compound & symmetry & case & theory & remark & result \\
\hline
Ba2TmCu3O6 & P4/mmm & interstitial O & r2SCAN & 4f moments left out & binding energy of one added O atom 1.10 eV; volume that one added O atom takes up 0.1 Å³; change of the cell's net moment with one O atom added 0.00 μB; size of the change of volume on adding one O atom 0.1 Å³ \\
rhombohedral CaSe₂Sn & R-3m, No. 166 & - & r2SCAN+rVV10 & - & net magnetic moment 0.00 μB/atom \\
hexagonal Ir₃Mo₃Pt & P6₃/m, No. 176 & - & r2SCAN+rVV10 & - & bulk modulus 334 GPa \\
(001) orthorhombic AuPdTa₂W₄ surface & Pmma, No. 51 & - & r2SCAN & on (001), next to Au and Pd & energy of H2O's fragments side by side in r2SCAN 0.16 eV \\
LaZr3C2N2 & R-3m & - & r2SCAN & - & shear modulus 143 GPa; Young's modulus 349 GPa \\
trigonal Nb₂S₄SnTl & P-3m1, No. 164 & - & PBEsol & - & volume 20.1 Å³/atom \\
(112) tetragonal NiPt₃Zn₄ surface & I4/mmm, No. 139 & no spin & r2SCAN & - & surface energy 1.72 J/m2 \\
cubic N₈Zr₇ & Fm-3m, No. 225 & - & PBEsol & - & shear modulus 165 GPa; Young's modulus 403 GPa \\
Sc4TeS4 & I4/m & - & r2SCAN & - & density 3.81 g/cm³; energy above competing phases 47 meV/atom; cohesive energy 5.38 eV/atom; states at Fermi level 0.34 per eV per atom \\
Sr4PdSe3 & P-6m2 & - & r2SCAN+rVV10 & - & density 4.78 g/cm³; energy above competing phases 74 meV/atom; cohesive energy 4.40 eV/atom \\
NiGe2O6 & Pnma & (001) surface, no spin & r2SCAN & - & surface energy 1.03 J/m2 \\
cubic Al₂Cd₃F₁₂ & Ia-3d, No. 230 & - & r2SCAN+rVV10 & - & density 5.05 g/cm³; energy above competing phases 64 meV/atom; cohesive energy 4.42 eV/atom \\
NbS & P4/nmm & - & r2SCAN+rVV10 & - & shear modulus 67 GPa; Young's modulus 175 GPa \\
hexagonal C₂GeZr₃ & P6₃/mmc, No. 194 & - & r2SCAN & - & shear modulus 116 GPa; Young's modulus 284 GPa \\
Zn2PtO4 & P21/m & - & HSE06 & - & calculated least direct gap 3.38 eV; calculated band gap with spin-orbit coupling 3.34 eV; density 8.27 g/cm³; energy above competing phases 19 meV/atom \\
Na4Al3HSi3O12 & P-43n & - & r2SCAN & - & net magnetic moment 0.00 μB/atom \\
orthorhombic CuHfHgNaO₄ & Pbcm, No. 57 & nickel substitutional on copper & the study of a defect (r2SCAN, along one configuration coordinate) & - & defect's Huang-Rhys factor 25.5; room-temperature width of the acceptor's emission band 0.55 eV \\
orthorhombic AlAsS & Pbam, No. 55 & - & HISS & - & calculated band gap by HISS 2.46 eV; calculated excess of the least direct gap over the band gap by HISS 0.14 eV \\
Y3BiS6 & C2/m & - & HSE06 & - & calculated least direct gap 2.51 eV \\
monoclinic Nd₇O₂₄Sc₈Th & Pm, No. 6 & - & r2SCAN & 4f levels left out & calculated band gap 0.00 eV \\
MgNiTi2O6 & R3 & - & r2SCAN+U & - & calculated band gap 3.53 eV \\
orthorhombic BiIO₄ & Pca2₁, No. 29 & - & r2SCAN+D4 & - & formation energy -0.84 eV/atom \\
monoclinic F₂GaO₈S₂Tl & P2₁/c, No. 14 & - & r2SCAN+rVV10 & - & net magnetic moment 0.00 μB/atom \\
cubic Ce₂O₇Tl₂ & Fd-3m, No. 227 & - & r2SCAN & - & calculated least direct gap 0.26 eV \\
orthorhombic As₅Mg₂Sn₂Tl & C222, No. 21 & - & HSE06 & - & calculated least direct gap 0.70 eV; calculated band gap with spin-orbit coupling 0.58 eV \\
rhombohedral Al₂Cd₂Hf₈N₅ & R3m, No. 160 & - & r2SCAN & - & calculated band gap 0.00 eV \\
tetragonal In₈PbSe₂₀Zn₆ & I-4, No. 82 & - & r2SCAN+rVV10 & - & net magnetic moment 0.00 μB/atom \\
(01-15) rhombohedral Al₄Zn surface & R-3m, No. 166 & - & r2SCAN & - & work function 4.09 eV \\
(10-17) rhombohedral C₂LaPa surface & R-3m, No. 166 & - & r2SCAN+rVV10 & - & work function 2.26 eV \\
orthorhombic O₅TiTl₂ & Pnma, No. 62 & - & HSE06 & - & calculated band gap 1.88 eV \\
Mg5SnV12O36 & C2/m & no spin & r2SCAN & - & density 3.88 g/cm³; cohesive energy 5.74 eV/atom \\
cubic Ba₂HfO₆Sn & Fm-3m, No. 225 & - & HSE06 & - & formation energy -2.87 eV/atom \\